Computed values

rutile O$_2$Sn, indium–indium defect pair (In$_{Sn}$–In$_{Sn}$), in its lowest form at each charge | DD-r²SCAN (remark: the pair may not be bound; not checked against measurements) | transition level above valence band (-1/-2) 1.82 eV | pressure coefficient of the transition level's height above the valence band (-1/-2) 1 meV/GPa | pressure coefficient of the transition level's depth below the conduction band (-1/-2) 53 meV/GPa
MgSe$_2$Zn (P$\bar{4}$m2), silicon interstitial, an ordered alloy | DD-RSH-CAM (remark: a lower state may be missing; a charge may not be stable; this method missed its lab check) | transition level above valence band (+2/+1) 2.09 eV | transition level below conduction band (+2/+1) 1.66 eV | transition level above valence band (+1/0) 2.09 eV | transition level below conduction band (+1/0) 1.66 eV
AsGa, beryllium–arsenic defect pair (Be$_{Ga}$–As$_{Ga}$), in its lowest form at each charge | r2SCAN meta-GGA | transition level above valence band (+1/0) 0.42 eV | pressure coefficient of the transition level's height above the valence band (+1/0) 14 meV/GPa | pressure coefficient of the transition level's depth below the conduction band (+1/0) 97 meV/GPa
α-Al$_2$O$_3$ (R$\bar{3}$c), iron interstitial, net spin 3 μB at charge +1 and 2 μB at charge 0 | DD-r²SCAN | transition level above valence band (+1/0) 8.26 eV | transition level below conduction band (+1/0) 1.89 eV
Si, selenium–boron defect pair (Se$_{Si}$–B$_{Si}$), net spin 0 μB at charge +1 and 1 μB at charge 0 | HSE06 hybrid DFT | transition level above valence band (+1/0) 0.87 eV | transition level below conduction band (+1/0) 0.27 eV
wurtzite BeO, substitutional boron on the beryllium site, net spin 0 μB at charge -3 and 1 μB at charge -4, in a metastable form at charge -3 | DD-r²SCAN (remark: the same atoms are lower as another defect; an unsure charge correction) | transition level above valence band (-3/-4) 9.51 eV | transition level below conduction band (-3/-4) 2.20 eV
CaF2 (Fm-3m), Nb on Ca's site | DD-RSH-CAM (remark: less sure for a partly filled d or f shell; the host's gap may be too wide) | transition level above valence band (+3/+2) 5.89 eV | transition level below conduction band (+3/+2) 7.45 eV | transition level above valence band (+2/+1) 7.36 eV | transition level below conduction band (+2/+1) 5.98 eV | transition level above valence band (+1/0) 10.99 eV | transition level below conduction band (+1/0) 2.36 eV
beta-Si3N4 (P63/m), Hf on Si's site next to a vacancy of N, on the N site with 3 Si neighbours at a mean 1.73 Å, net spin 1 μB at charge 0 and 0 μB at charge -1 | r2SCAN meta-GGA (remark: this method missed its lab check) | transition level above valence band (0/-1) 2.39 eV | transition level below conduction band (0/-1) 2.60 eV
AlGaSb$_2$ (P$\bar{4}$m2), chlorine interstitial, an ordered alloy | r²SCAN+rVV10 with HSE06 band edges (remark: a lower state may be missing; spin-orbit coupling matters here, and is left out) | transition level above valence band (+1/-1) 0.46 eV | transition level below conduction band (+1/-1) 0.63 eV
hexagonal La2O3 (P-3m1), Hf on La's site next to N on O's site, in its lowest form at each charge | r2SCAN meta-GGA (remark: its two charges lie on unlike sites or axes; not checked against measurements) | transition level above valence band (+3/0) 1.32 eV | pressure coefficient of the transition level's height above the valence band (+3/0) -14 meV/GPa | pressure coefficient of the transition level's depth below the conduction band (+3/0) 16 meV/GPa
NH$_3$ at an selenium site in freestanding monolayer 2H-WSe$_2$ | dielectric-dependent range-separated hybrid r²SCAN (remark: the same atoms are lower as another defect; such values missed their lab check) | transition level above valence band (+1/0) 0.83 eV | transition level below conduction band (+1/0) 1.74 eV | transition level relative to the vacuum level (+1/0) -4.93 eV | transition level above valence band (0/-1) 2.09 eV | transition level below conduction band (0/-1) 0.48 eV | transition level relative to the vacuum level (0/-1) -3.67 eV
alpha-OSn (P4/nmm), tungsten interstitial | DD-RSH-CAM (remark: an unsure finite-size correction; a lower state may be missing; spin-orbit coupling matters here, and is left out; less sure for a partly filled d or f shell; the host's gap may be too wide; this method missed its lab check) | transition level above valence band (+1/0) 0.53 eV
GaInO$_4$Zn (P2/m), fluorine–lithium defect pair (F$_{i}$–Li$_{Zn}$), with its cations ordered, net spin 3 μB at charge +1 and 2 μB at charge 0, in a metastable form at charge 0 | HISS (remark: the same atoms are lower as another defect; this method missed its lab check) | transition level above valence band (+1/0) 0.72 eV | transition level below conduction band (+1/0) 3.32 eV
YAl3N4 (Cm), vanadium (V, which isn't a vacancy) on Al's site, an ordered alloy, on the 2a site with 4 N neighbours at a mean 1.95 Å | G₀W₀@r²SCAN + r²SCAN relaxation energies (remark: less sure for a partly filled d or f shell; the host's gap may be too narrow; not converged with the cell's size; not checked against measurements) | transition level above valence band (+2/+1) 1.63 eV
trigonal FOY, substitutional chromium on the yttrium site | HSE06 hybrid DFT (remark: less sure for a partly filled d or f shell; a charge may not be stable; the carriers may be the host's own; the host's gap may be too narrow; this method missed its lab check) | transition level above valence band (-2/-3) 6.58 eV | transition level below conduction band (-2/-3) 0.06 eV
CuAu-ordered AlAs$_2$Ga (P$\bar{4}$m2), substitutional iodine on the arsenic site, an ordered alloy | r²SCAN with HSE06 band edges | transition level above valence band (+2/0) 1.40 eV | transition level below conduction band (+2/0) 0.45 eV
anatase O$_2$Ti (I4$_1$/amd), substitutional yttrium on the titanium site, net spin 2 μB at charge +1 and 1 μB at charge 0 | DD-r²SCAN (remark: the same atoms are lower as another defect; the host itself traps this carrier about as well) | transition level above valence band (+1/0) 1.10 eV | transition level below conduction band (+1/0) 2.87 eV
rhombohedral BaO$_3$Ti, substitutional nitrogen on the oxygen site | r²SCAN with HSE06 band edges (remark: an unsure finite-size correction; the host's gap is unsure; this method missed its lab check) | transition level above valence band (+5/+4) 0.53 eV | transition level below conduction band (+5/+4) 3.43 eV
AlN, vacancy–calcium defect pair (V$_{N}$–Ca$_{Al}$), net spin 0 μB at charge 0 and 1 μB at charge -1 | DD-r²SCAN | transition level above valence band (0/-1) 5.11 eV | transition level below conduction band (0/-1) 1.53 eV
zircon-type HfO$_4$Si, substitutional zinc on the hafnium site, net spin 1 μB at charge -1 and 0 μB at charge -2 | DD-r²SCAN (remark: one charge is never the lowest (negative U)) | transition level above valence band (-1/-2) 1.82 eV | transition level below conduction band (-1/-2) 6.77 eV
luzonite AlAs$_4$Ga$_3$ (P$\bar{4}$3m), substitutional antimony on the aluminum site, an ordered alloy | r²SCAN with HSE06 band edges | transition level above valence band (+2/+1) 0.80 eV | transition level below conduction band (+2/+1) 0.87 eV | transition level above valence band (+1/0) 1.26 eV | transition level below conduction band (+1/0) 0.41 eV
monoclinic HfO2 (P21/c), S on O's site next to interstitial Cu, in its lowest form at each charge | HSE06 hybrid DFT (remark: not checked against measurements) | transition level above valence band (+2/+1) 2.15 eV | pressure coefficient of the transition level's height above the valence band (+2/+1) -23 meV/GPa | pressure coefficient of the transition level's depth below the conduction band (+2/+1) 23 meV/GPa
alpha-quartz SiO2 (P3221), Zr on Si's site next to interstitial H, net spin 0 μB at charge +1 and 1 μB at charge 0 | HSE06 hybrid DFT (remark: one charge is never the lowest (negative U)) | transition level above valence band (+1/0) 5.61 eV | transition level below conduction band (+1/0) 2.21 eV
Al$_3$As$_4$In (P$\bar{4}$3m), substitutional gold on the aluminum site, an ordered alloy | HSE06 hybrid DFT (remark: spin-orbit coupling matters here, and is left out; less sure for a partly filled d or f shell; a lower state may be missing) | transition level above valence band (+1/0) 0.28 eV | transition level below conduction band (+1/0) 1.87 eV | transition level above valence band (0/-1) 0.68 eV | transition level below conduction band (0/-1) 1.47 eV